Relaxed structures from a DFT study of interstitial F at the coherent twin boundary on (112) in Nb (Im-3m)

They can include metastable forms and reference structures, such as a clean host or a free molecule. Learned potentials proposed many of the starting structures, and made any amorphous part.

A guest at one site (FNb156), relaxed in r2SCAN with the slip held:
157
Lattice="0 -9.3442 0 8.5832 4.6721 0 0 0 35.1298" pbc="T T T"
Nb 0.52 -7.041 0.627
Nb 3.375 -7.045 0.631
Nb 0.53 -2.36 0.627
Nb 3.392 -2.371 0.625
Nb 6.243 -2.374 0.633
Nb 6.233 2.306 0.645
Nb 2.41 -4.667 1.972
Nb 5.26 -4.672 1.977
Nb 8.119 -4.668 1.961
Nb 2.401 -0.005 1.959
Nb 5.257 -0.008 1.985
Nb 8.119 0.015 1.972
Nb 1.415 -6.982 3.32
Nb 4.246 -6.968 3.332
Nb 1.41 -2.269 3.293
Nb 4.291 -2.308 3.329
Nb 7.141 -2.31 3.324
Nb 7.104 2.396 3.298
Nb 0.383 -4.564 4.584
Nb 3.274 -4.576 4.683
Nb 6.143 -4.608 4.697
Nb 0.436 0.105 4.666
Nb 3.294 0.08 4.669
Nb 6.125 0.086 4.674
Nb 2.291 -6.92 5.996
Nb 2.314 -2.154 5.973
Nb 5.179 -2.245 6.028
Nb 8.009 -2.231 6.016
Nb 7.934 2.51 5.971
Nb 5.106 2.452 6.053
Nb 1.089 -4.215 7.133
Nb 4.223 -4.525 7.345
Nb 7.05 -4.547 7.383
Nb 1.33 0.11 7.376
Nb 4.212 0.099 7.379
Nb 6.988 0.097 7.356
F 1.981 -5.688 8.261
Nb 0.369 -7.012 8.747
Nb 6.165 -2.285 8.742
Nb 3.348 -2.243 8.749
Nb 0.488 -2.218 8.783
Nb 6.282 2.416 8.786
Nb 3.557 -7.063 8.935
Nb 4.819 -4.614 10.134
Nb 1.97 0.06 10.145
Nb 1.909 -4.591 10.214
Nb 7.691 -4.616 10.16
Nb 4.852 0.02 10.181
Nb 7.661 0.065 10.156
Nb 2.808 -2.29 11.537
Nb 5.672 -2.297 11.539
Nb 8.534 -2.289 11.522
Nb 5.682 2.381 11.548
Nb 2.829 -6.973 11.582
Nb 8.548 2.379 11.562
Nb 3.774 -4.628 12.845
Nb 0.911 -4.63 12.86
Nb 6.629 -4.627 12.86
Nb 0.906 0.042 12.864
Nb 3.779 0.025 12.878
Nb 6.637 0.039 12.87
Nb 1.905 -6.982 14.209
Nb 1.894 -2.301 14.21
Nb 4.756 -2.301 14.206
Nb 7.615 -2.31 14.199
Nb 4.767 2.373 14.217
Nb 7.614 2.382 14.207
Nb 0.007 -4.645 15.543
Nb 0.002 -9.313 15.556
Nb 2.865 -4.644 15.554
Nb 5.722 -4.637 15.556
Nb 2.868 0.024 15.557
Nb 5.733 0.025 15.557
Nb 0.969 -6.991 16.9
Nb 3.833 -6.989 16.905
Nb 0.969 -2.319 16.905
Nb 3.829 -2.317 16.906
Nb 6.692 -2.315 16.905
Nb 6.693 2.354 16.905
Nb 1.926 -4.669 18.244
Nb 7.651 -4.665 18.249
Nb 1.93 0.005 18.246
Nb 4.793 0.006 18.249
Nb 7.652 0.004 18.249
Nb 4.787 -4.665 18.25
Nb 0.028 -7.02 19.587
Nb 2.889 -7.018 19.586
Nb 0.026 -2.346 19.587
Nb 2.887 -2.346 19.589
Nb 5.75 -2.346 19.588
Nb 5.75 2.328 19.587
Nb 0.993 -4.697 20.936
Nb 3.854 -4.696 20.939
Nb 6.716 -4.696 20.939
Nb 0.995 -0.024 20.937
Nb 3.855 -0.024 20.939
Nb 6.716 -0.024 20.939
Nb 1.963 -7.043 22.287
Nb 1.963 -2.371 22.286
Nb 4.824 -2.371 22.288
Nb 7.686 -2.372 22.289
Nb 4.824 2.302 22.286
Nb 7.685 2.301 22.287
Nb 0.085 -4.716 23.627
Nb 2.946 -4.715 23.626
Nb 5.808 -4.715 23.629
Nb 0.086 -0.044 23.627
Nb 2.947 -0.043 23.625
Nb 5.807 -0.044 23.627
Nb 1.038 -7.06 24.945
Nb 3.898 -7.059 24.944
Nb 1.035 -2.388 24.945
Nb 3.897 -2.388 24.945
Nb 6.76 -2.388 24.946
Nb 6.759 2.284 24.945
Nb 1.894 -4.733 26.326
Nb 4.757 -4.734 26.328
Nb 7.618 -4.734 26.328
Nb 1.895 -0.062 26.326
Nb 4.756 -0.062 26.326
Nb 7.616 -0.061 26.327
Nb 0.492 -7.077 27.686
Nb 3.351 -7.078 27.686
Nb 0.491 -2.407 27.688
Nb 3.352 -2.407 27.686
Nb 6.214 -2.406 27.687
Nb 6.211 2.265 27.688
Nb 2.51 -4.753 29.06
Nb 5.371 -4.752 29.06
Nb 8.231 -4.751 29.061
Nb 2.51 -0.079 29.06
Nb 5.369 -0.08 29.063
Nb 8.23 -0.079 29.061
Nb 1.561 -7.091 30.383
Nb 1.562 -2.421 30.381
Nb 4.422 -2.42 30.383
Nb 7.282 -2.418 30.386
Nb 4.423 2.251 30.385
Nb 7.283 2.251 30.388
Nb 0.578 -4.753 31.725
Nb 3.441 -4.756 31.722
Nb 6.3 -4.755 31.724
Nb 0.578 -0.081 31.72
Nb 3.441 -0.081 31.723
Nb 6.301 -0.079 31.728
Nb 2.468 -7.081 33.069
Nb 2.471 -2.411 33.067
Nb 5.331 -2.408 33.072
Nb 8.19 -2.406 33.07
Nb 5.333 2.259 33.08
Nb 8.193 2.261 33.077
Nb 1.498 -4.729 34.421
Nb 4.354 -4.734 34.423
Nb 7.214 -4.725 34.416
Nb 1.494 -0.056 34.41
Nb 4.356 -0.06 34.427
Nb 7.217 -0.057 34.433

A guest at one site (FNb156), relaxed in r2SCAN with the slip held:
157
Lattice="0 -9.3442 0 8.5832 4.6721 0 0 0 35.1298" pbc="T T T"
Nb 0.505 -6.99 0.633
Nb 3.366 -6.991 0.621
Nb 0.501 -2.317 0.625
Nb 3.365 -2.314 0.621
Nb 6.228 -2.311 0.622
Nb 6.224 2.354 0.62
Nb 2.414 -4.682 1.968
Nb 5.271 -4.681 1.956
Nb 8.116 -4.685 1.971
Nb 2.392 -0.017 1.962
Nb 5.25 -0.014 1.968
Nb 8.117 -0.009 1.984
Nb 1.427 -7.057 3.318
Nb 1.419 -2.381 3.318
Nb 4.284 -2.376 3.31
Nb 7.153 -2.38 3.322
Nb 4.285 2.287 3.31
Nb 7.145 2.297 3.316
Nb 0.424 -4.727 4.635
Nb 3.317 -4.742 4.634
Nb 6.197 -4.745 4.654
Nb 0.455 -0.079 4.677
Nb 3.288 -0.082 4.667
Nb 6.15 -0.065 4.668
Nb 2.304 -7.122 5.985
Nb 2.313 -2.434 6.025
Nb 5.201 -2.401 5.992
Nb 8.05 -2.4 6.021
Nb 5.18 2.229 6.015
Nb 8.044 2.235 6.03
Nb 4.355 -4.766 7.164
Nb 7.112 -4.776 7.344
Nb 1.283 -4.743 7.28
Nb 1.352 -0.104 7.365
Nb 4.229 -0.13 7.353
Nb 7.067 -0.096 7.372
F 2.844 -5.204 8.727
Nb 6.225 -2.455 8.736
Nb 3.369 -7.283 8.772
Nb 0.417 -7.129 8.755
Nb 0.505 -2.461 8.774
Nb 3.411 -2.389 8.762
Nb 6.217 2.225 8.755
Nb 4.772 -4.783 10.136
Nb 7.644 -4.779 10.113
Nb 1.919 -0.119 10.13
Nb 4.789 -0.133 10.154
Nb 7.561 -0.102 10.191
Nb 1.669 -4.743 10.421
Nb 5.617 -2.471 11.521
Nb 2.751 -2.439 11.536
Nb 5.6 2.269 11.514
Nb 8.47 2.263 11.545
Nb 2.752 -7.13 11.577
Nb 8.476 -2.449 11.554
Nb 6.601 -4.746 12.83
Nb 3.738 -4.754 12.858
Nb 0.878 -0.084 12.873
Nb 3.732 -0.094 12.866
Nb 6.556 -0.081 12.869
Nb 0.822 -4.74 12.957
Nb 1.878 -7.086 14.231
Nb 1.87 -2.384 14.228
Nb 4.725 -2.411 14.201
Nb 7.579 -2.423 14.201
Nb 4.731 2.289 14.199
Nb 7.575 2.311 14.2
Nb 5.714 -0.039 15.533
Nb 8.577 -0.036 15.538
Nb 2.865 -4.71 15.569
Nb 5.713 -4.707 15.554
Nb 2.861 -0.044 15.563
Nb 8.572 4.635 15.568
Nb 0.985 -7.028 16.903
Nb 3.846 -7.022 16.908
Nb 0.978 -2.344 16.91
Nb 3.842 -2.348 16.912
Nb 6.702 -2.346 16.895
Nb 6.699 2.326 16.896
Nb 1.952 -4.658 18.248
Nb 7.671 -4.654 18.248
Nb 4.817 0.014 18.237
Nb 7.673 0.016 18.239
Nb 4.811 -4.654 18.254
Nb 1.954 0.014 18.251
Nb 0.062 -6.967 19.58
Nb 2.924 -6.972 19.588
Nb 0.059 -2.298 19.582
Nb 2.923 -2.294 19.591
Nb 5.786 -2.292 19.579
Nb 5.785 2.374 19.579
Nb 1.035 -4.616 20.928
Nb 3.897 -4.616 20.936
Nb 6.756 -4.614 20.932
Nb 1.033 0.056 20.935
Nb 3.895 0.056 20.937
Nb 6.756 0.056 20.927
Nb 2.003 -6.942 22.284
Nb 2.003 -2.27 22.285
Nb 4.865 -2.268 22.284
Nb 7.725 -2.268 22.28
Nb 4.865 2.401 22.283
Nb 7.725 2.4 22.28
Nb 0.125 -9.272 23.621
Nb 0.127 -4.601 23.62
Nb 2.988 -4.601 23.62
Nb 5.848 -4.6 23.623
Nb 2.986 0.072 23.623
Nb 5.848 0.072 23.621
Nb 1.074 -6.933 24.943
Nb 3.936 -6.934 24.943
Nb 1.074 -2.263 24.943
Nb 3.935 -2.261 24.944
Nb 6.796 -2.26 24.942
Nb 6.796 2.409 24.942
Nb 1.921 -4.596 26.319
Nb 4.782 -4.595 26.32
Nb 7.641 -4.595 26.319
Nb 1.919 0.077 26.318
Nb 4.782 0.077 26.32
Nb 7.643 0.077 26.318
Nb 0.479 -6.929 27.678
Nb 3.339 -6.929 27.678
Nb 0.478 -2.258 27.678
Nb 3.339 -2.257 27.677
Nb 6.2 -2.257 27.678
Nb 6.201 2.415 27.678
Nb 2.486 -4.591 29.059
Nb 5.348 -4.59 29.057
Nb 8.209 -4.59 29.057
Nb 2.487 0.082 29.058
Nb 5.347 0.081 29.058
Nb 8.209 0.08 29.058
Nb 1.534 -6.927 30.379
Nb 4.395 -6.927 30.377
Nb 1.534 -2.255 30.377
Nb 4.395 -2.254 30.376
Nb 7.257 -2.254 30.378
Nb 7.257 2.417 30.377
Nb 0.55 -4.596 31.718
Nb 3.411 -4.595 31.717
Nb 6.272 -4.594 31.715
Nb 0.548 0.077 31.717
Nb 3.409 0.077 31.713
Nb 6.272 0.076 31.716
Nb 2.439 -6.943 33.067
Nb 2.438 -2.269 33.064
Nb 5.302 -2.267 33.063
Nb 8.164 -2.267 33.069
Nb 5.3 2.401 33.063
Nb 8.162 2.4 33.065
Nb 1.469 -4.625 34.417
Nb 4.331 -4.623 34.413
Nb 7.192 -4.622 34.41
Nb 1.464 0.046 34.415
Nb 4.329 0.046 34.412
Nb 7.195 0.048 34.419

A guest at one site (FNb156), relaxed in r2SCAN with the slip held:
157
Lattice="0 -9.3442 0 8.5832 4.6721 0 0 0 35.1298" pbc="T T T"
Nb 0.521 -6.993 0.628
Nb 3.378 -6.991 0.624
Nb 0.527 -2.315 0.625
Nb 3.387 -2.317 0.626
Nb 6.242 -2.316 0.631
Nb 6.237 2.357 0.633
Nb 2.411 -4.685 1.971
Nb 5.258 -4.685 1.974
Nb 8.12 -4.686 1.962
Nb 2.404 -0.022 1.956
Nb 5.263 -0.014 1.976
Nb 8.124 -0.003 1.974
Nb 1.415 -7.065 3.303
Nb 1.413 -2.368 3.302
Nb 4.29 -2.382 3.325
Nb 7.141 -2.391 3.32
Nb 4.255 2.288 3.323
Nb 7.117 2.308 3.294
Nb 0.407 -4.724 4.622
Nb 6.146 -4.761 4.673
Nb 3.282 -4.747 4.68
Nb 0.436 -0.056 4.658
Nb 3.295 -0.074 4.66
Nb 6.142 -0.052 4.67
Nb 2.297 -7.148 5.995
Nb 2.305 -2.387 5.975
Nb 5.168 -2.432 6.006
Nb 7.982 -2.443 6.002
Nb 5.14 2.245 6.038
Nb 7.982 2.268 5.974
Nb 1.183 -4.563 7.204
Nb 4.239 -4.778 7.332
Nb 7.037 -4.788 7.359
Nb 1.32 -0.177 7.361
Nb 4.217 -0.13 7.361
Nb 7.033 -0.133 7.35
F 1.965 -6.355 8.077
Nb 3.345 -2.507 8.728
Nb 6.1 -2.514 8.713
Nb 0.244 -7.301 8.76
Nb 0.524 -2.494 8.759
Nb 6.331 2.17 8.778
Nb 3.606 -7.354 8.972
Nb 4.803 -4.859 10.123
Nb 1.967 -0.18 10.129
Nb 7.703 -0.17 10.139
Nb 1.941 -4.85 10.191
Nb 7.67 -4.865 10.164
Nb 4.88 -0.22 10.183
Nb 2.822 -2.492 11.52
Nb 5.683 -2.495 11.529
Nb 8.548 -2.488 11.529
Nb 5.712 2.187 11.539
Nb 8.572 2.19 11.549
Nb 2.851 -7.176 11.59
Nb 0.933 -4.777 12.848
Nb 3.787 -4.783 12.841
Nb 6.635 -4.78 12.854
Nb 0.918 -0.115 12.851
Nb 3.8 -0.129 12.873
Nb 6.662 -0.114 12.866
Nb 1.914 -7.096 14.204
Nb 1.9 -2.416 14.202
Nb 4.759 -2.411 14.198
Nb 7.623 -2.42 14.19
Nb 4.783 2.252 14.214
Nb 7.626 2.264 14.201
Nb 0.016 -4.718 15.544
Nb 2.871 -4.716 15.549
Nb 5.728 -4.711 15.546
Nb 0.008 -0.041 15.541
Nb 2.875 -0.05 15.548
Nb 5.742 -0.048 15.557
Nb 0.975 -7.015 16.89
Nb 3.835 -7.014 16.899
Nb 0.97 -2.343 16.901
Nb 3.831 -2.343 16.898
Nb 6.697 -2.34 16.895
Nb 6.695 2.332 16.901
Nb 1.925 -4.639 18.239
Nb 4.786 -4.637 18.243
Nb 7.648 -4.636 18.239
Nb 1.926 0.032 18.239
Nb 4.789 0.031 18.246
Nb 7.651 0.033 18.245
Nb 0.023 -6.945 19.581
Nb 2.882 -6.944 19.58
Nb 0.019 -2.27 19.582
Nb 2.882 -2.273 19.583
Nb 5.745 -2.272 19.581
Nb 5.742 2.403 19.583
Nb 0.985 -4.588 20.931
Nb 3.845 -4.588 20.933
Nb 6.706 -4.586 20.933
Nb 0.985 0.084 20.93
Nb 3.845 0.084 20.932
Nb 6.707 0.084 20.934
Nb 1.951 -6.913 22.281
Nb 1.952 -2.241 22.282
Nb 4.813 -2.241 22.283
Nb 7.674 -2.241 22.284
Nb 4.813 2.432 22.281
Nb 7.674 2.431 22.282
Nb 0.074 -9.242 23.622
Nb 0.073 -4.571 23.622
Nb 2.934 -4.57 23.622
Nb 5.796 -4.57 23.624
Nb 2.934 0.102 23.62
Nb 5.795 0.102 23.621
Nb 1.025 -6.905 24.94
Nb 3.886 -6.903 24.938
Nb 1.023 -2.231 24.939
Nb 3.884 -2.232 24.939
Nb 6.747 -2.232 24.939
Nb 6.747 2.441 24.939
Nb 1.882 -4.569 26.321
Nb 4.744 -4.568 26.322
Nb 7.605 -4.568 26.323
Nb 1.882 0.103 26.321
Nb 4.743 0.104 26.321
Nb 7.603 0.104 26.322
Nb 0.483 -6.904 27.683
Nb 3.342 -6.905 27.681
Nb 0.481 -2.234 27.683
Nb 3.342 -2.233 27.681
Nb 6.204 -2.233 27.683
Nb 6.202 2.439 27.683
Nb 2.502 -4.572 29.056
Nb 5.364 -4.571 29.056
Nb 8.224 -4.571 29.057
Nb 2.502 0.101 29.056
Nb 5.362 0.1 29.056
Nb 8.222 0.1 29.056
Nb 1.554 -6.911 30.379
Nb 4.416 -6.911 30.379
Nb 1.554 -2.241 30.376
Nb 4.415 -2.239 30.379
Nb 7.275 -2.24 30.381
Nb 7.276 2.432 30.381
Nb 0.571 -4.586 31.719
Nb 3.434 -4.585 31.718
Nb 6.294 -4.585 31.72
Nb 0.573 0.087 31.716
Nb 3.435 0.088 31.718
Nb 6.294 0.089 31.721
Nb 2.465 -6.936 33.066
Nb 2.466 -2.265 33.065
Nb 5.328 -2.263 33.069
Nb 8.187 -2.263 33.07
Nb 5.328 2.409 33.07
Nb 8.188 2.405 33.068
Nb 1.494 -4.623 34.417
Nb 4.351 -4.623 34.419
Nb 7.212 -4.62 34.414
Nb 1.493 0.048 34.412
Nb 4.355 0.048 34.42
Nb 7.216 0.05 34.423

A guest at one site (FNb156), relaxed in r2SCAN with the slip held:
157
Lattice="0 -9.3442 0 8.5832 4.6721 0 0 0 35.1298" pbc="T T T"
Nb 0.496 -7.021 0.621
Nb 3.329 -7.012 0.637
Nb 0.491 -2.304 0.593
Nb 3.363 -2.347 0.626
Nb 6.215 -2.341 0.62
Nb 6.184 2.364 0.595
Nb 8.053 0.072 1.882
Nb 2.359 -4.619 1.971
Nb 5.237 -4.632 1.988
Nb 8.115 -4.589 1.955
Nb 2.383 0.025 1.966
Nb 5.221 0.044 1.965
Nb 1.391 -6.961 3.315
Nb 4.21 -6.936 3.344
Nb 4.287 -2.291 3.342
Nb 7.114 -2.263 3.319
Nb 1.408 -2.188 3.282
Nb 7.032 2.504 3.262
Nb 0.15 -4.227 4.445
Nb 3.327 -4.565 4.679
Nb 6.149 -4.563 4.712
Nb 3.34 0.021 4.714
Nb 0.435 0.089 4.706
Nb 6.092 0.083 4.686
F 1.074 -5.734 5.472
Nb 2.326 -2.285 6.062
Nb 5.177 -2.327 6.064
Nb 7.983 -2.322 6.091
Nb 5.198 2.387 6.062
Nb 7.993 2.47 6.064
Nb 2.512 -7.171 6.199
Nb 4.212 -4.652 7.407
Nb 1.362 -4.583 7.423
Nb 7.087 -4.646 7.414
Nb 1.401 0.001 7.43
Nb 4.29 -0.024 7.437
Nb 7.089 0.056 7.402
Nb 0.549 -6.987 8.801
Nb 3.423 -7.011 8.839
Nb 0.554 -2.289 8.805
Nb 3.404 -2.349 8.811
Nb 6.284 -2.339 8.774
Nb 6.278 2.365 8.792
Nb 7.717 0.027 10.148
Nb 4.848 -4.653 10.163
Nb 1.971 -4.647 10.163
Nb 7.73 -4.649 10.169
Nb 2.027 0.017 10.178
Nb 4.877 0.007 10.175
Nb 5.699 -2.319 11.538
Nb 8.563 -2.318 11.534
Nb 5.701 2.366 11.538
Nb 2.841 -6.981 11.553
Nb 2.838 -2.317 11.557
Nb 8.558 2.361 11.557
Nb 0.911 -4.646 12.862
Nb 3.782 -4.645 12.861
Nb 6.646 -4.645 12.863
Nb 0.93 0.024 12.871
Nb 3.793 0.022 12.875
Nb 6.645 0.022 12.863
Nb 1.905 -6.985 14.205
Nb 1.903 -2.314 14.212
Nb 4.767 -2.316 14.207
Nb 7.625 -2.318 14.201
Nb 4.766 2.362 14.207
Nb 7.623 2.361 14.207
Nb 0.005 -9.322 15.555
Nb 0.001 -4.653 15.552
Nb 2.862 -4.651 15.557
Nb 5.725 -4.651 15.554
Nb 2.867 0.021 15.561
Nb 5.727 0.018 15.557
Nb 0.964 -6.991 16.905
Nb 3.826 -6.99 16.905
Nb 0.966 -2.32 16.907
Nb 3.826 -2.321 16.909
Nb 6.688 -2.321 16.905
Nb 6.687 2.353 16.903
Nb 1.921 -4.662 18.246
Nb 4.781 -4.663 18.246
Nb 7.643 -4.663 18.244
Nb 1.922 0.01 18.247
Nb 4.783 0.01 18.247
Nb 7.643 0.009 18.243
Nb 0.015 -7.008 19.585
Nb 2.876 -7.008 19.587
Nb 0.015 -2.336 19.585
Nb 2.878 -2.337 19.588
Nb 5.739 -2.337 19.586
Nb 5.737 2.336 19.586
Nb 0.981 -4.682 20.936
Nb 3.842 -4.682 20.939
Nb 6.703 -4.683 20.937
Nb 0.981 -0.01 20.936
Nb 3.843 -0.01 20.938
Nb 6.704 -0.01 20.936
Nb 1.95 -7.026 22.285
Nb 1.951 -2.354 22.284
Nb 4.812 -2.354 22.285
Nb 7.672 -2.354 22.285
Nb 4.812 2.318 22.286
Nb 7.673 2.318 22.284
Nb 0.072 -4.697 23.623
Nb 2.933 -4.698 23.624
Nb 5.795 -4.698 23.625
Nb 0.072 -0.026 23.623
Nb 2.934 -0.026 23.624
Nb 5.795 -0.025 23.623
Nb 1.025 -7.043 24.939
Nb 3.886 -7.042 24.941
Nb 1.024 -2.37 24.94
Nb 3.886 -2.371 24.942
Nb 6.747 -2.371 24.941
Nb 6.747 2.301 24.942
Nb 1.884 -4.719 26.322
Nb 4.747 -4.719 26.324
Nb 7.607 -4.718 26.323
Nb 1.886 -0.046 26.322
Nb 4.746 -0.046 26.323
Nb 7.606 -0.046 26.322
Nb 0.486 -7.064 27.679
Nb 3.349 -7.065 27.683
Nb 0.485 -2.395 27.679
Nb 3.345 -2.393 27.68
Nb 6.206 -2.391 27.683
Nb 6.208 2.279 27.685
Nb 8.225 -4.739 29.049
Nb 2.504 -4.744 29.054
Nb 5.363 -4.74 29.056
Nb 2.503 -0.067 29.053
Nb 5.363 -0.065 29.059
Nb 8.225 -0.069 29.056
Nb 1.552 -7.08 30.374
Nb 1.553 -2.41 30.372
Nb 4.413 -2.406 30.377
Nb 7.272 -2.404 30.374
Nb 4.417 2.262 30.384
Nb 7.276 2.263 30.379
Nb 0.57 -4.741 31.715
Nb 3.426 -4.743 31.715
Nb 6.285 -4.732 31.708
Nb 0.566 -0.065 31.703
Nb 3.428 -0.068 31.718
Nb 6.289 -0.066 31.722
Nb 2.451 -7.069 33.066
Nb 2.461 -2.394 33.055
Nb 5.313 -2.393 33.063
Nb 8.175 -2.392 33.06
Nb 5.31 2.286 33.077
Nb 8.184 2.289 33.058
Nb 1.478 -4.708 34.411
Nb 4.324 -4.704 34.419
Nb 7.186 -4.695 34.398
Nb 1.469 -0.039 34.397
Nb 4.323 -0.042 34.423
Nb 7.187 -0.018 34.414

A guest at one site (FNb156), relaxed in r2SCAN with the slip held:
157
Lattice="0 -9.3442 0 8.5832 4.6721 0 0 0 35.1298" pbc="T T T"
Nb 0.492 -7.006 0.651
Nb 3.352 -7.007 0.652
Nb 0.493 -2.333 0.651
Nb 3.354 -2.334 0.651
Nb 6.215 -2.334 0.652
Nb 6.214 2.338 0.652
Nb 2.409 -4.661 1.992
Nb 5.27 -4.662 1.994
Nb 8.13 -4.662 1.994
Nb 2.409 0.01 1.993
Nb 5.27 0.011 1.993
Nb 8.131 0.011 1.993
Nb 1.456 -6.991 3.342
Nb 4.317 -6.991 3.343
Nb 1.457 -2.319 3.342
Nb 4.318 -2.319 3.343
Nb 7.178 -2.319 3.344
Nb 7.178 2.354 3.343
Nb 0.505 -4.65 4.692
Nb 3.366 -4.651 4.693
Nb 6.227 -4.651 4.694
Nb 0.505 0.022 4.693
Nb 3.366 0.021 4.693
Nb 6.227 0.021 4.693
Nb 2.395 -6.982 6.032
Nb 2.395 -2.311 6.032
Nb 5.257 -2.312 6.034
Nb 8.118 -2.31 6.032
Nb 5.257 2.361 6.033
Nb 8.116 2.361 6.031
Nb 1.457 -4.643 7.355
Nb 4.317 -4.642 7.357
Nb 7.177 -4.641 7.356
Nb 1.456 0.029 7.353
Nb 4.316 0.027 7.354
Nb 7.178 0.027 7.354
Nb 0.623 -6.976 8.726
Nb 3.483 -6.974 8.73
Nb 0.619 -2.304 8.725
Nb 3.479 -2.305 8.729
Nb 6.343 -2.304 8.733
Nb 6.343 2.368 8.727
Nb 2.075 -4.637 10.088
Nb 4.935 -4.635 10.09
Nb 7.799 -4.639 10.089
Nb 2.076 0.034 10.084
Nb 4.939 0.038 10.085
Nb 7.802 0.032 10.087
Nb 0.057 -6.973 11.47
Nb 2.919 -6.969 11.473
Nb 0.058 -2.299 11.468
Nb 2.92 -2.293 11.475
Nb 5.783 -2.294 11.475
Nb 5.78 2.378 11.463
Nb 0.996 -4.628 12.786
Nb 3.866 -4.617 12.797
Nb 6.728 -4.635 12.79
Nb 1.006 0.04 12.779
Nb 6.724 0.049 12.789
Nb 3.868 0.054 12.784
Nb 1.955 -6.964 14.129
Nb 1.983 -2.272 14.123
Nb 4.859 -2.267 14.115
Nb 7.704 -2.289 14.14
Nb 4.822 2.389 14.128
Nb 7.69 2.383 14.123
Nb 2.937 -4.593 15.442
Nb 0.064 -9.308 15.478
Nb 0.048 -4.602 15.476
Nb 5.783 -4.624 15.485
Nb 2.905 0.095 15.471
Nb 5.767 0.068 15.495
Nb 0.953 -6.98 16.841
Nb 6.699 -2.308 16.848
Nb 1.01 -2.242 16.823
Nb 3.898 -2.237 16.813
Nb 6.68 2.393 16.831
Nb 3.809 -6.944 16.852
Nb 2.121 -4.403 18.056
Nb 4.803 -4.658 18.208
Nb 7.591 -4.732 18.211
Nb 1.924 0.034 18.223
Nb 4.752 0.059 18.213
Nb 7.54 0.078 18.169
F 0.65 -5.745 18.845
Nb 2.887 -7.059 19.603
Nb 5.654 -2.372 19.585
Nb 2.886 -2.307 19.571
Nb 5.695 2.27 19.567
Nb 8.561 2.32 19.569
Nb 8.315 -2.691 19.772
Nb 0.921 -4.689 20.947
Nb 3.755 -4.729 20.929
Nb 3.818 -0.033 20.947
Nb 6.586 -4.8 20.989
Nb 0.93 -0.113 20.989
Nb 6.644 -0.054 20.957
Nb 1.879 -7.076 22.303
Nb 1.895 -2.376 22.313
Nb 4.744 -2.403 22.306
Nb 7.623 2.243 22.32
Nb 4.75 2.274 22.296
Nb 7.577 -2.42 22.364
Nb 2.857 -4.725 23.637
Nb 5.74 -0.048 23.649
Nb 5.709 -4.753 23.665
Nb 0.023 -4.713 23.65
Nb 0.007 -0.076 23.666
Nb 2.884 -0.047 23.652
Nb 0.975 -7.058 24.968
Nb 3.822 -7.059 24.965
Nb 0.974 -2.375 24.982
Nb 3.832 -2.381 24.962
Nb 6.69 -2.398 24.961
Nb 6.688 2.279 24.978
Nb 1.826 -4.712 26.344
Nb 4.689 -4.719 26.338
Nb 7.558 -4.721 26.348
Nb 4.686 -0.04 26.348
Nb 7.549 -0.036 26.344
Nb 1.832 -0.041 26.353
Nb 0.4 -7.045 27.708
Nb 3.254 -7.044 27.709
Nb 0.39 -2.377 27.712
Nb 3.255 -2.377 27.697
Nb 6.123 -2.375 27.695
Nb 6.111 2.3 27.712
Nb 2.407 -4.705 29.083
Nb 5.27 -4.698 29.081
Nb 8.13 -4.701 29.085
Nb 2.411 -0.033 29.085
Nb 5.27 -0.034 29.082
Nb 8.128 -0.033 29.083
Nb 1.465 -7.034 30.404
Nb 1.463 -2.363 30.403
Nb 4.325 -2.362 30.397
Nb 7.186 -2.361 30.399
Nb 4.326 2.311 30.405
Nb 7.185 2.311 30.407
Nb 0.489 -4.692 31.742
Nb 3.35 -4.692 31.741
Nb 6.21 -4.691 31.741
Nb 0.489 -0.02 31.741
Nb 3.352 -0.022 31.74
Nb 6.211 -0.021 31.741
Nb 2.392 -7.023 33.09
Nb 2.392 -2.351 33.089
Nb 5.253 -2.351 33.089
Nb 8.114 -2.35 33.091
Nb 5.252 2.322 33.091
Nb 8.114 2.322 33.091
Nb 1.437 -4.679 34.44
Nb 4.298 -4.679 34.441
Nb 7.158 -4.678 34.44
Nb 1.436 -0.007 34.44
Nb 4.298 -0.008 34.44
Nb 7.159 -0.007 34.441
